Simulation summary

compound & space group & system & measured & method & remark & result \\
\hline
ScFrSe$_{2}$ & R$\bar{3}$m & with the lattice vectors of FrLuSe$_{2}$ & - & HISS & - & calculated smallest direct gap 2.926 eV \\
WCo2GeSi2 & P4mm & - & - & DFT-PBEsol & without LO-TO splitting & highest zone-center phonon 383 cm⁻¹ \\
Y$_{3}$Sc$_{5}$N$_{8}$ & R$\bar{3}$m & - & - & PET-MAD-S 1.6 (machine-learned potential) & - & bulk modulus 169 GPa \\
AuLa$_{2}$Ge & Amm2 & - & - & PET-OMat-S (machine-learned potential) & - & shear modulus (Hill average) 22.01 GPa; Young's modulus (Hill average) 58.83 GPa; Poisson's ratio (Hill average) 0.336; longitudinal speed of sound in a polycrystal 3.315 km/s; transverse speed of sound in a polycrystal 1.646 km/s; elastic Debye temperature 181.2 K \\
cubic ZnO$_{2}$ & - & - & - & DD-r2SCANH & - & calculated smallest direct gap 5.896 eV \\
ordered Mg$_{0.5}$Cd$_{0.5}$S$_{0.5}$Te$_{0.5}$ & R3m & - & - & hybrid DFT (HSE06) & - & calculated smallest direct gap 1.607 eV \\
Ta2Fe & P-3m1 & at 2.5 GPa & - & DFT (r2SCAN) & - & volume 15.1 Å³ per atom \\
ordered AuBr$_{0.5}$I$_{0.5}$ & P$\bar{4}$2$_{1}$m & +0.5% strain applied along the [110] axis & - & r2SCAN+D3(BJ) & without LO-TO splitting & highest zone-center phonon 228 cm⁻¹ \\
Sn$_{3}$As$_{4}$ & I$\bar{4}$3d & - & - & DFT-PBEsol & - & formation energy 0.13 eV per atom \\
PbHg$_{2}$GeP$_{4}$ & I$\bar{4}$ & - & - & DFT-PBEsol & - & calculated band gap 0.00 eV \\
CdBiO2I & I4mm & - & - & DFT-PBEsol & - & median energy of the optical transitions 4.916 eV \\
ordered Cd$_{0.75}$Hg$_{0.25}$S & R3m & - & - & SG4 & without LO-TO splitting & highest zone-center phonon 294 cm⁻¹ \\
Al$_{2}$TeSe$_{4}$ & I4/m & +2% equibiaxial strain in (001) & - & PET-MAD-S 1.6 (machine-learned potential) & - & energy relative to the unstrained cell 2.495 meV/atom; mean in-plane stress, positive in tension 0.700 GPa \\
Ge$_{5}$Si$_{2}$C & Cmm2 & pressure: 16 GPa & - & GFN1-xTB (tight binding) & - & density of states within about 0.2 eV of the Fermi level 0.093 states/eV per atom \\
FeRbTe$_{2}$ & C2/c & - & - & hybrid DFT (HSE06) & - & volume 37.8 Å³ per atom \\
ordered Sc$_{3}$SiTe$_{1.5}$Se$_{0.5}$ & C2 & - & - & PET-MAD-S 1.6 (machine-learned potential) & - & bulk modulus 64 GPa \\
Ge$_{7}$C & Cm & - & - & DFT-PBEsol & - & transverse speed of sound in a polycrystal 2.939 km/s; elastic Debye temperature 359.4 K \\
kesterite-type SnZnCu$_{2}$S$_{4}$ & - & +1% strain applied along the [001] axis & - & SevenNet-l3i5 (machine-learned potential) & - & energy relative to the unstrained cell 0.249 meV/atom; uniaxial stress, positive in tension 0.393 GPa \\
Ag$_{3}$V & Pm$\bar{3}$m & with the lattice vectors of VPd$_{3}$ & - & SevenNet-l3i5 (machine-learned potential) & - & lowest optical phonon at the zone centre (negative if imaginary) 127.5 cm⁻¹ \\
Li$_{5}$NaBr$_{2}$I$_{4}$ & Cmmm & - & - & AM05 & - & hole mass (harmonic mean over directions) 0.944 m_e \\
Ce2O2Se & P-3m1 & on the lattice of Yb2O2Se & - & PBEsol+SOC & - & calculated band gap 0.00 eV \\
ordered Na$_{0.5}$Li$_{0.5}$HgI$_{3}$ & Cm & - & - & DFT (LDA) & doubtful: it includes the strain energy of another functional's geometry & formation energy -0.95 eV per atom \\
NaAlS2 & C2/c & - & - & DFT-PBEsol & - & shear modulus (Hill average) 15.38 GPa; Young's modulus (Hill average) 38.01 GPa; highest zone-centre vibration of the computed cell 497.4 cm⁻¹; Poisson's ratio (Hill average) 0.235; longitudinal speed of sound in a polycrystal 4.471 km/s; transverse speed of sound in a polycrystal 2.631 km/s \\
SnCdAg$_{2}$S$_{4}$ & Pm & - & SnCdAg2S4 (orthorhombic, Cmc21): density = 4.9521 g/cm³ (X-ray density) & DFT (r2SCAN) & - & lattice constant a 6.779 Å; lattice constant b 4.025 Å; lattice constant c 7.278 Å; density 4.809 g/cm³; mean distance to the nearest neighbour 2.447 Å; β of the conventional cell 90.60 ° \\